Simulation summary

Calculations on the H + W system (two neutral atoms in free space) (lowest potential curve found, separated-atom asymptote set to zero) with scalar-relativistic ωB97M-V (remark: not checked against measurements; lacks spin-orbit coupling, which matters here) yield an interaction energy (0.45 Å apart) of 176.4 eV, an interaction energy (0.5 Å apart) of 129.8 eV, an interaction energy (0.6 Å apart) of 72.62 eV, an interaction energy (0.7 Å apart) of 41.98 eV, an interaction energy (0.8 Å apart) of 24.61 eV and an interaction energy (0.9 Å apart) of 14.24 eV. Calculations on the reaction HCOOH* → COOH* + H* on Mo(110) precovered with 1.7 PhEt per nm² (1.75 nm² cell, PhEt: ethylbenzene) with optB88-vdW//rev-vdW-DF2 (remark: the same calculation in rev-vdW-DF2 missed its lab check on clean surfaces' barriers; the barrier may be too high, as the path starts above the reactants' lowest state; the search may have missed a lower arrangement of the layer; the clean surface's cell may differ in width) yield an energy of the transition state less that on the clean surface, both relative to the gas of 0.00 eV. With HSE06//r2SCAN+rVV10, we obtain for a single Ti adatom on clean AlN(10-10) (remark: the same calculation in r2SCAN+rVV10 missed its lab check on barriers; the adatom is metastable, as it's lower once it enters or rearranges the surface; the program warned about an electronic state; assumes that the spin changes freely along the path) a hopping diffusion barrier in the easiest direction of 0.675 eV. With scalar-relativistic r2SCAN, we obtain for the C + Tc system (two neutral atoms in free space) (lowest-energy state found, zero impact parameter, as a function of c.m. collision energy) (remark: not checked against measurements; r2SCAN's free Tc atom has a configuration that isn't the lowest in CCSD(T)) a distance of closest approach (at 1 eV) of 1.252 Å, a distance of closest approach (at 3 eV) of 1.216 Å, a distance of closest approach (at 10 eV) of 1.126 Å, a distance of closest approach (at 30 eV) of 0.990 Å, a distance of closest approach (at 100 eV) of 0.801 Å and a distance of closest approach (at 300 eV) of 0.605 Å. With binary-encounter-Bethe (BEB) theory on Hartree-Fock orbitals with an ωB97M-V threshold, we obtain for gaseous GeH3(NH2) (name: aminogermane) (remark: not checked against measurements) a peak total electron-impact ionization cross section of 7.13 Å² and an electron energy at the peak of the ionization cross section of 68 eV. Calculations on a C atom (bonded to 3 H and Al; one of 3 alike) of intact adsorbed AlMe3 on amorphous SiO2 surface at a coverage of 4.1 Si-CH3 groups per nm² (θ = 0.69 nm⁻²) with r2SCAN ΔSCF on r2SCAN+rVV10 geometries (remark: its lab check passed, but had no case like this; one small patch, and a learned potential made the glass; at best metastable, as a reacted form is lower) yield a core-level C 1s binding energy (from the vacuum level of the adsorbate-free surface, calibrated to one measured line) of 287.61 eV. Calculations on the gas-phase dissociation Ru(allyl)Cl(CO) → Ru(allyl)(CO) + Cl with PBE0-D3(BJ)//ωB97X-D3(BJ) (remark: not checked against measurements) yield a bond dissociation energy at 0 K of 3.97 eV. With CCSD(T)//ωB97X-D3(BJ), we obtain for the gas-phase dissociative electron attachment e⁻ + SiMe2(OMe)2 → SiMe(OMe)2⁻ + CH3 (remark: not checked against measurements) a thermochemical threshold energy at 0 K of 2.91 eV. With harmonic transition-state theory on rev-vdW-DF2, we obtain for Al(C2H5)I2* → Al(C2H5)I* + I* on Al/Sc-terminated Al3Sc(111) (remark: this method missed its lab check on barriers) a log10 of the forward rate constant in s⁻¹ (200 °C) of 11.1, a log10 of the forward rate constant in s⁻¹ (300 °C) of 11.3, a log10 of the forward rate constant in s⁻¹ (400 °C) of 11.5, a log10 of the backward rate constant in s⁻¹ (300 °C, per site at unit coverages) of 10.5 and a log10 of the reaction probability per collision from the gas (300 °C) of 0.0. Calculations on outward hopping of O at the Al termination of Al3Ta(110) (10.0 at./nm² of adsorbed O (7 per simulation cell), weakest-bound atom migrating from the deeper (2.15–5 Å) to the shallower (≤ 2.15 Å) subsurface region, most stable site in each, others as surface spectators) with RPBE on rescaled rev-vdW-DF2 geometries (remark: not checked against measurements) yield an overall barrier (without zero-point energy) of 0.14 eV. Calculations on Mg on Ta's site in amorphous Cu50Ta50 (mean over sites) with PBEsol on r2SCAN geometries (remark: the same calculation in r2SCAN missed its lab check; a learned potential made the glass; only 1 site gave a value; sites were chosen for an easy hop of the host's atom) yield an activation energy of the vacancy hop relative to Ta's own (barrier difference less binding) of -1.24 eV. Calculations on HfCp(NMe2)3 adsorbed on bare CoSi2(111), ending in a Si-Co-Si trilayer (molecularly adsorbed at 0.91 per nm²) with r2SCAN+rVV10 yield a deformation energy of the surface of 0.28 eV, a deformation energy of the adsorbate of 3.87 eV, an interaction energy of the deformed adsorbate and surface of -6.37 eV and a nonlocal dispersion term of the adsorption energy of -1.27 eV. With HSE06 on r2SCAN geometries, we obtain for a Zn atom (neighbours O at 1.92, 1.92 and 2.05 Å; H at 1.63 Å; nearest metal Zn at 2.60 Å; 1.63 Å from the defect) at an O vacancy holding one H (charge -1; as H on metal; the missing O was bonded to 4 Zn; nearest metals Zn at 1.6 Å, Zn at 1.8 Å, Zn at 1.9 Å, Zn at 2.1 Å and Zn at 2.9 Å) in amorphous Ga-Zn oxide (Ga:Zn = 1:2) (remark: such values missed their lab check; a learned potential made the glass; it may ionize in a larger cell; metals trap two of the electrons, and in HSE06 such forms are almost never as stable as charge +1) a quadrupole coupling C_Q of ⁶⁷Zn of 32.6 MHz and a field-gradient asymmetry η of 0.40. Calculations on the gas-phase reaction WF6 + cyclo[NHSiH2NHSiH2] → W(cyclo[NSiH2NHSiH2])F5 + HF (second reactant: a molecular model of a silazane ring of two Si; surface modeled: silicon nitride) with transition-state theory with Eckart tunneling on PW6B95-D3(BJ)//ωB97X-D3(BJ) (remark: not checked against measurements; a structure keeps a stray imaginary mode) yield a log10 of the rate constant in cm³ molecule⁻¹ s⁻¹ (100 °C, high-pressure limit) of -26.3, a log10 of the rate constant in cm³ molecule⁻¹ s⁻¹ (200 °C, high-pressure limit) of -23.8, a log10 of the rate constant in cm³ molecule⁻¹ s⁻¹ (300 °C, high-pressure limit) of -22.2 and a log10 of the rate constant in cm³ molecule⁻¹ s⁻¹ (400 °C, high-pressure limit) of -21.1. Calculations on TiI4 adsorbed on Si(100)-(2×1), with one OH and one H on each dimer, and every OH on the same side of the row (coverage 0.85 per nm², intact) with ωB97M-V//r2SCAN+rVV10 (remark: not checked against measurements) yield an adsorption energy (negative if bound) of -0.99 eV. Calculations on oxygen vacancy (V_O) in a-Ga2O3 (sample #1, 180 atoms) with HISS + transition-state theory with r2SCAN prefactors (remark: a learned potential made the glass; not checked against measurements; the highest saddle's energy is only estimated) yield an activation energy of the defect's diffusivity (charge +2, 100 to 400 °C) of 2.16 eV and a log10 of the diffusivity's Arrhenius prefactor in cm²/s (charge +2, 100 to 400 °C) of -0.3. Calculations on an extra In atom in hydrogenated amorphous silicon carbonitride (SiCN:H) with 39% H (mean over cells' lowest sites) with r2SCAN+rVV10 on r2SCAN geometries (remark: not checked against measurements; the glass is a bond-switching model) yield a transition level above valence band (+1/0) of 2.25 eV. With LAK, we obtain for LuCoC2 (space group Amm2) (r2SCAN structure, axes a < b < c) a product ρλ of resistivity and mean free path (constant mean free path, along a) of 13.1 ×10⁻¹⁶ Ω m², a product ρλ of resistivity and mean free path (constant mean free path, along b) of 34.9 ×10⁻¹⁶ Ω m², a product ρλ of resistivity and mean free path (constant mean free path, along c) of 29.8 ×10⁻¹⁶ Ω m² and a product ρλ of resistivity and mean free path (constant mean free path, from the conductivity's mean over directions) of 21.7 ×10⁻¹⁶ Ω m². With DFT-PBEsol, we obtain for an individual Ir atom on the (111) surface of Cu (prior to any reaction with the substrate) (remark: the same calculation in r2SCAN+rVV10 missed its lab check) a binding energy against the free atom (positive if bound) of 4.90 eV. With transition-state theory on rev-vdW-DF2//r2SCAN+rVV10, we obtain for the reaction ZrCp(NMe2)3 → C11H22N3Zr* + H* (by C-H scission; ZrCp(NMe2)3 = (cyclopentadienyl)tris(dimethylamido)zirconium) on clean (110) surface of tungsten (supercell area 1.13 nm², p_gas = 10 Pa) (remark: this method missed its lab check on sticking probabilities; crowded by its periodic images) a log10 of the reverse rate constant in s⁻¹ (250 °C) of 3.1 and a log10 of the reaction probability per collision (250 °C) of 0.0. Calculations on interstitial F in amorphous In-Ga oxide (In:Ga = 1:5) (at a site where it rests at charge -1 as a fluoride ion, with F bonded to Ga at 1.96 Å, In at 2.22 Å, Fermi level at the conduction band minimum, against ½F2) with DD-PBE0 (remark: a learned potential made the glass; not checked against measurements; one site in one model) yield a formation energy (charge -1) of -3.66 eV. With a collision-limit estimate on ωB97M(2)//PBE0-D3(BJ), we obtain for the gas-phase reaction [ZnCl(NEt2)]2 → 2 ZnCl(NEt2) (remark: not checked against measurements) a log10 of an upper bound on the high-pressure rate constant in s⁻¹ (200 °C) of 0.6, a log10 of an upper bound on the high-pressure rate constant in s⁻¹ (300 °C) of 4.0 and a log10 of an upper bound on the high-pressure rate constant in s⁻¹ (400 °C) of 6.3. Calculations on the reaction [C4H10O3P]H* + HfCl4 → [C4H10O3P]HfCl3* + HCl at a full inhibitor layer of butylphosphonic acid (bound by BuPO3H2 + OH* → PC4H10O3* + H2O; 3.4 per nm²) on a-TiO2 slab with 4.1 surface OH per nm² (simulation cell cross-section 1.46 nm²) with r2SCAN+rVV10 (remark: not checked against measurements; one patch of a glass that a learned potential made) yield a reaction energy (from the separated reactants to the separated products) of -0.71 eV. Calculations on a rutile (100) TiO2/SnO2 SL (2 and 1 cation planes in turn, stress-free, space group Pnn2, the ideal rutile cell's axes) with r2SCAN+rVV10 (remark: this method missed its lab check; the rutile cell can't hold a distortion that may lower it; functionals disagree on how polar it is; the cell is polar, so this may be a frozen ferroelectric's response; undoped rutile TiO2 comes out much too soft) yield a soft-mode frequency along a of 234 cm-1, a soft-mode frequency along b of 209 cm-1, a soft-mode frequency along c of 86 cm-1, a soft-mode share of the ionic permittivity along a of 0.59, a soft-mode share of the ionic permittivity along b of 0.10 and a soft-mode share of the ionic permittivity along c of 0.81. Calculations on the reaction SiBrCl3* → SiCl3* + Br* on Si-terminated TaSi2(10-12) with harmonic transition-state theory on optB88-vdW//rev-vdW-DF2 (remark: the same calculation in rev-vdW-DF2 missed its lab check on barriers) yield a log10 of the forward rate constant in s⁻¹ (200 °C) of 7.9, a log10 of the forward rate constant in s⁻¹ (300 °C) of 8.7, a log10 of the forward rate constant in s⁻¹ (400 °C) of 9.2, a log10 of the backward rate constant in s⁻¹ (300 °C, per site at unit coverages) of -1.1 and a log10 of the reaction probability per collision from the gas (300 °C) of -3.4. Calculations on a C dopant on an O site (C_O) in monoclinic HfO2 (space group P21/c) (oxygen site having 3 hafnium neighbours, mean distance 2.08 Å, excess of spin-up over spin-down worth 0 μB at charge +4 and 1 μB at charge +3, charge +3 relaxed to a metastable form) with HSE06 + one-dimensional multiphonon theory (remark: it has rearranged away from the named sites; other routes probably dominate; depends on where the coupling is taken; such values missed their lab check badly, and real capture can be far faster) yield a direct multiphonon capture cross-section at 300 K (electron capture at charge +4) of 2e-21 cm², a direct multiphonon capture cross-section at 150 K (electron capture at charge +4) of 8.8e-22 cm², a direct multiphonon capture cross-section at 450 K (electron capture at charge +4) of 8.6e-21 cm², a direct multiphonon capture coefficient at 300 K (electron capture at charge +4) of 1.8e-14 cm³/s and an activation energy of the capture cross-section near 300 K (electron capture at charge +4) of 0.07 eV. With DFT-PBEsol, we obtain for Ag at the Σ11 (113) symmetric tilt boundary about [1-10] in fcc Ir (1.17 at/nm² of solute) (remark: the same calculation in r2SCAN missed its lab check) a segregation energy from its most stable site in bulk Ir (negative if bound) (most stable site) of -0.43 eV. With ωB97M-V//ωB97X-D3(BJ), we obtain for the gas-phase abstraction Al(CH3CH(CH3)O)(CH3)2 + CH3 → Al(CH3CH(CH3)O)(CH2)(CH3) + CH4 a Eckart tunneling factor at the highest transition state (100 °C) of 9.2, a Eckart tunneling factor at the highest transition state (200 °C) of 3.6, a Eckart tunneling factor at the highest transition state (300 °C) of 2.3 and a Eckart tunneling factor at the highest transition state (400 °C) of 1.8. With HSE06-D3(BJ)//r2SCAN+rVV10, we obtain for the reaction Cu* + TMEDA(g) → Cu(TMEDA)* (TMEDA = tetramethylethylenediamine) at a top Cu atom (originally bonded to 3 I) on CuI(110) (1.52 nm² cell) (remark: not checked against measurements; includes a rearrangement of the surface) a reaction energy of the ligand's uptake of -1.06 eV. With B2GP-PLYP-D3(BJ)//ωB97X-D3(BJ), we obtain for the gas-phase ion-pair formation e⁻ + Ge(vinyl)3 → Ge(vinyl)2⁺ + C2H3⁻ + e⁻ (remark: not checked against measurements) a thermochemical threshold energy at 0 K of 9.49 eV. Calculations on RhSi (space group P213) with PBEsol + non-self-consistent spin-orbit coupling on rescaled r2SCAN geometries (remark: not checked against measurements) yield a bulk ballistic conductance per area at 300 K (along [10-1]) of 0.0990 ×10¹⁵ S/m². With DFT-PBEsol, we obtain for the band of the symmetric N-H stretch of NH2 bonded to Si (3 modes per cell) on a-Si3N4 with NH2 and NH surface densities of 4.3 and 4.3 nm⁻² (supercell cross-section 1.2 nm²) (remark: one small patch, and a learned potential made the glass) a mean length of the stretching bonds of 1.023 Å.